r²SCAN+U+rVV10 run on α-NaFeO2 (R-3m) finished: bulk elastic modulus = 132 GPa
DFT-r2SCAN run on Hf6Ge7Se7 (Amm2, No. 38) finished: crystallographic density Dx = 9.02 g/cm^3, ΔE vs. competing phases = 91 meV per atom, cohesion energy = 5.08 eV/atom, DOS(EF) = 0.12 per eV per atom
DFT-r2SCAN run on wurtzite-stannite CZGeS finished: electronic part of the relative permittivity at the r²SCAN level = 7.71 [observed: Cu2ZnGeS4 (phase not stated): electronic permittivity 6.3 (Sellmeier extrapolation to infinite wavelength, spectroscopic ellipsometry)]
DFT-HSE06 run on bixbyite-type Zr2ON2 (Ibca, No. 73) finished: theoretical smallest valence-to-conduction band separation at the same k-point = 2.90 eV, bandgap calculated with spin–orbit coupling (SOC) = 2.74 eV, crystallographic density Dx = 5.84 g/cm^3, ΔE vs. competing phases = 11 meV per atom
DFT-r2SCAN run on (101)-oriented CaIr2Si2 surface (P4/nmm, No. 129) finished: E_vac − EF = 3.5 eV
r²SCAN+rVV10 run on gold (P63/mmc, No. 194) finished: Wulff-averaged surface energy = 1.28 J/m², largest {hkl} Wulff area fraction = 36 %, flatness of the equilibrium crystal shape = 1, Wulff shape elongation = 1.03, Wadell sphericity of the Wulff polyhedron = 0.94, E_f of a 5 nm nanoparticle = 0.176 eV/atom [observed: Au (fcc, Fm-3m): mean surface energy 1.4 J/m²]
DFT-r2SCAN run on NiPdSi (Pnma, No. 62), neutral nickel monovacancy (V_Ni), nickel chemical potential at its upper limit finished: E_form = 1.3 eV
DFT-PBEsol run on NaHf2Ta2Al13Si (P4/nmm, No. 129) finished: bulk elastic modulus = 96 GPa
DFT-r2SCAN run on Sm2YAu3Sb4 (I-42d, No. 122) finished: bulk elastic modulus = 85 GPa
DFT-r2SCAN run on FeNi3 (I4/mmm) finished: Wulff-averaged surface energy = 2.34 J/m², flatness of the equilibrium crystal shape = 1.01, Wulff shape elongation = 1, Wadell sphericity of the Wulff polyhedron = 0.94, E_f of a 5 nm nanoparticle = 0.105 eV/atom
DFT-r2SCAN run on Sr4Ru3O12 (R-3), (10-17) surface finished: E_vac − EF = 5.2 eV
r²SCAN+rVV10 run on HgCd (P63/mmc, No. 194) finished: atomic volume = 23 Å3/atom
DFT-r2SCAN run on Ag3AlO4 (P-43n, No. 218) finished: shear modulus of elasticity = 27 GPa, tensile modulus = 77 GPa
DFT-HSE06 run on aluminum monophosphide (P42/mnm, No. 136) finished: theoretical band gap Eg = 2.5 eV [observed: AlP (F-43m): band gap 2.5 eV (0 K)]
DFT-r2SCAN run on MgZnSiO4 (R-3, No. 148) finished: crystallographic density Dx = 3.47 g/cm^3, ΔE vs. competing phases = 19 meV per atom, cohesion energy = 5.40 eV/atom
DFT (LDA) run on YGe3 (Cmcm, No. 63) finished: shear modulus of elasticity = 61 GPa, tensile modulus = 148 GPa
r²SCAN+rVV10 run on MnVW6Se16 (Amm2, No. 38) finished: net magnetization = 0.0 μB per atom
DFT-r2SCAN run on MgSi2O5 (Pbcn, No. 60) finished: heat of formation = -3.0 eV/atom
r²SCAN+U run on Ni29Ir2O32 (C2/m, No. 12) finished: shear modulus of elasticity = 99 GPa, tensile modulus = 257 GPa
r²SCAN+D4 run on (001)-oriented LaGeSe4 surface (P21/m, No. 11) finished: surface energy per unit area = 0.2 J/m²
DFT-r2SCAN run on Ca7La5Os4O24 (P1) (remark: the magnetic order is undecided) finished: max. atomic moment = 1.37 μ_B, Js = 0.02 T, energy by which FM order is favored over the best competing order = -9.3 meV per magnetic atom
r²SCAN+rVV10 run on LiW4Si9P15 (P-3m1, No. 164), spin-restricted finished: heat of formation = -0.3 eV/atom
DFT-r2SCAN run on Ni4Pd2In2N (I4/mmm, No. 139) finished: net magnetization = 0.0 μB per atom
r²SCAN+rVV10 run on (211)-oriented BaLa2Te4 surface (I-42d, No. 122) finished: surface energy per unit area = 0.7 J/m²